Computed values

Crystal & Space group & Case & Method & Remark & E_vac − EF [eV] \\
\hline
PdCuZnAl & F-43m & (110) surface, 8.4 Å film & DFT (r2SCAN) & doubtful: the k-mesh, or the interpolation on it, may be too coarse & 4.76 \\
MgNiSn2 & Cmmm & (100) surface, 11.5 Å film & DFT (LDA) & - & 4.31 \\
Zr2TiNi & P4mm & (110) surface, 8.7 Å film & DFT (PBEsol) & - & 3.75 \\
SrMgAg5 & - & film, in (100) orientation,, about 7 Å thick, with Au for the outermost Ag & MVS & - & 4.02 \\